Calculated properties

r2SCAN run on Si (Fd-3m), perfect 60° dislocation with an interstitial Cr at its core,, Burgers vector 1/2⟨110⟩, line along ⟨110⟩, glide plane (111), core structure: glide set, with a 5/7 ring and its core atoms paired along the line, one defect per 15.4 Å of line (remark: this method missed its lab check; the clean dislocation would itself be charged) finished: binding energy to the dislocation (positive if they attract, charge +1) = 0.52 eV
HSE06 on r2SCAN geometries run on SiC (P63mc), Ti_Si at the C-core 90° Shockley partial in the basal plane, 4H polytype, Burgers vector 1/3⟨1-100⟩, line along ⟨11-20⟩, glide plane (0001), core structure: glide set, with the double-period reconstruction, one defect per 12.3 Å of line (remark: the same calculation in r2SCAN missed its lab check in Si) finished: binding energy to the dislocation (positive if they attract, charge 0) = 0.75 eV
r2SCAN run on GaAs (F-43m), As on Ga's site at the As core of the 90° Shockley partial, Burgers vector 1/6⟨112⟩, line along ⟨110⟩, glide plane (111), core structure: glide set, with the double-period reconstruction, one defect per 16.0 Å of line (remark: this method missed its lab check in Si) finished: binding energy to the dislocation (positive if they attract, charge 0) = 1.14 eV
HSE06 on r2SCAN geometries run on GaN (P63mc), Mn substituting for Ga at an a-type threading edge dislocation (TED), Burgers vector 1/3⟨11-20⟩, line along [0001], glide plane (1-100), core structure: 5/7 ring, one defect per 10.4 Å of line (remark: the same calculation in r2SCAN missed its lab check in Si) finished: binding energy to the dislocation (positive if they attract, Fermi level 1.6 eV above the valence band) = 1.20 eV, binding energy to the dislocation (positive if they attract, Fermi level 2.8 eV above the valence band) = 0.94 eV